Calculated properties

a-InGaZnO₄ at a low density of 5.53 g/cm³, Ga atom (bonded to 4 O; 3.53 Å from the defect) at an O vacancy holding one H (charge +1; as H on metal; the missing O was bonded to 1 In and 2 Ga; nearest metals Ga at 1.7 Å, In at 2.2 Å, Ga at 2.5 Å, Zn at 3.0 Å and Ga at 3.5 Å); r²SCAN (remark: such values missed their lab check; a learned potential made the glass); ⁷¹Ga NMR quadrupolar coupling parameter C_Q: 12.3 MHz; quadrupolar asymmetry parameter ηQ: 0.71